BaNi<sub>4</sub>Ga<sub>6</sub> [P-6m2] was studied in HISS, where its D(E) averaged from about 0.4 eV below to about 0.4 eV above E<sub>F</sub> equals 0.279 states/eV per atom.
Within WC, CsFe<sub>2</sub>P<sub>2</sub> [I4/mmm] is found to have a D(E) averaged from about 0.4 eV below to about 0.4 eV above E<sub>F</sub> of 0.880 states/eV per atom.
Within r2SCAN+SOC, As substituting for Sb in Ti10Al3Sb3 [P-62m] (1 in 6) is found to have a D(E) averaged from about 0.4 eV below to about 0.4 eV above E<sub>F</sub> of 0.766 states/eV per atom.
Within HSEsol, Ga<sub>Hf</sub><sup>0</sup> (6-fold site) in Hf<sub>3</sub>GaC<sub>2</sub> [P6<sub>3</sub>/mmc] (36-atom supercell) is found to have a D(E) averaged from about 0.4 eV below to about 0.4 eV above E<sub>F</sub> of 0.202 states/eV per atom.
Pb3Cu2In2 [P2/m] was studied in DFT-PBEsol, where its D(E) averaged from about 0.4 eV below to about 0.4 eV above E<sub>F</sub> equals 0.402 states/eV per atom.
BaTi<sub>4</sub>S<sub>8</sub> [R-3m] was studied in DFT-PBEsol, where its D(E) averaged from about 0.4 eV below to about 0.4 eV above E<sub>F</sub> equals 0.483 states/eV per atom.
Within r2SCAN+SOC, Ag<sub>Ca</sub><sup>0</sup> in CaAgCu<sub>4</sub> [F-43m] (24-atom supercell) is found to have a D(E) averaged from about 0.4 eV below to about 0.4 eV above E<sub>F</sub> of 0.318 states/eV per atom.
Within DFT-r2SCAN, Zn<sub>Pt</sub><sup>0</sup> in PtZn<sub>7</sub> [Fm-3m] (32-atom supercell) is found to have a D(E) averaged from about 0.4 eV below to about 0.4 eV above E<sub>F</sub> of 0.286 states/eV per atom.
Nb<sub>Hf</sub> (3-fold site) in Hf<sub>3</sub>C<sub>2</sub>Si [P6<sub>3</sub>/mmc] (1 of 18 replaced) was studied in MS0, where its D(E) averaged from about 0.4 eV below to about 0.4 eV above E<sub>F</sub> equals 0.266 states/eV per atom.
Vac<sub>Hf</sub><sup>0</sup> in Hf<sub>6</sub>NO [R-3] (32-atom supercell) was studied in DFT-PBEsol, where its D(E) averaged from about 0.4 eV below to about 0.4 eV above E<sub>F</sub> equals 0.645 states/eV per atom.
Ta<sub>Al</sub> in fcc aluminum (doped with 3.7% tantalum) was studied in r2SCAN+SOC, where its D(E) averaged from about 0.4 eV below to about 0.4 eV above E<sub>F</sub> equals 0.405 states/eV per atom.
Within DFT-PBEsol, Vac<sub>La</sub><sup>0</sup> (next to 8 Cu and 4 Pd) in La<sub>2</sub>PdCu<sub>3</sub> [Fmmm] (36-atom supercell) is found to have a D(E) averaged from about 0.4 eV below to about 0.4 eV above E<sub>F</sub> of 0.588 states/eV per atom.
Within DFT-HSE06, O<sub>C</sub> (site 2 of 4) in Si<sub>3</sub>C<sub>2</sub>Sn [P3m1] (1 of 12 replaced) is found to have a D(E) averaged from about 0.4 eV below to about 0.4 eV above E<sub>F</sub> of 0.087 states/eV per atom.
Co<sub>5</sub>Ag<sub>2</sub>Cu [P3m1] was studied in DFT-r2SCAN, where its D(E) averaged from about 0.4 eV below to about 0.4 eV above E<sub>F</sub> equals 0.628 states/eV per atom, its spin polarization around the Fermi energy equals -59.70 % and its largest on-site spin moment equals 2.034 μB.
Vac<sub>Se</sub><sup>0</sup> (site 3 of 4) in Ta<sub>2</sub>WSe<sub>4</sub>Te<sub>2</sub> [P3m1] (36-atom supercell) was studied in vdW-DF-cx (remark: doubtful: the cells may differ in a second way, such as a distortion that only some of them made, so their differences needn't come from the stated change), where its D(E) averaged from about 0.4 eV below to about 0.4 eV above E<sub>F</sub> equals 0.458 states/eV per atom.
Within SG4, Zn substituting for Au (site 6 of 7) in Au13Cu2 [P-1] (1 in 26) is found to have a D(E) averaged from about 0.4 eV below to about 0.4 eV above E<sub>F</sub> of 0.295 states/eV per atom.
Within optPBE-vdW, Mo substituting for Hf (13-fold site) in Hf6CoGa2 [P-62m] (16.7% Mo) is found to have a D(E) averaged from about 0.4 eV below to about 0.4 eV above E<sub>F</sub> of 0.963 states/eV per atom.
S<sub>As</sub> in In<sub>2</sub>AlN<sub>2</sub>As [P3m1] (1 of 4 replaced) was studied in MGGAC, where its D(E) averaged from about 0.4 eV below to about 0.4 eV above E<sub>F</sub> equals 0.064 states/eV per atom.
Within DFT-HSE06, TiNb<sub>5</sub>Ge<sub>2</sub> [Amm2] is found to have a D(E) averaged from about 0.4 eV below to about 0.4 eV above E<sub>F</sub> of 0.522 states/eV per atom and an enthalpy of mixing ΔH<sub>mix</sub> from the Cmcm end members Ti<sub>3</sub>Ge and Nb<sub>3</sub>Ge of 31.45 meV/atom.
Ba<sub>2</sub>AgGa<sub>4</sub>Ge<sub>3</sub> [P-4m2] was studied in DFT (LDA), where its D(E) averaged from about 0.4 eV below to about 0.4 eV above E<sub>F</sub> equals 0.359 states/eV per atom.
Y<sub>3</sub>Cu<sub>2</sub>Ga<sub>7</sub> [C2/m] was studied in vdW-DF3-opt2, where its D(E) averaged from about 0.4 eV below to about 0.4 eV above E<sub>F</sub> equals 0.333 states/eV per atom.
MoMn2Co [Fm-3m] was studied in DFT-PBEsol (remark: doubtful), where its D(E) averaged from about 0.4 eV below to about 0.4 eV above E<sub>F</sub> equals 0.671 states/eV per atom, its spin polarization around the Fermi energy equals 8.44 % and its largest on-site spin moment equals 2.038 μB.
Au<sub>2</sub>CuSn [R3m] was studied in DFT-r2SCAN, where its D(E) averaged from about 0.4 eV below to about 0.4 eV above E<sub>F</sub> equals 0.314 states/eV per atom.
Nb<sub>Hf</sub> in HfRhCuZn [F-43m] (1 of 8 replaced) was studied in r2SCAN+D3(BJ)+SOC, where its D(E) averaged from about 0.4 eV below to about 0.4 eV above E<sub>F</sub> equals 0.609 states/eV per atom.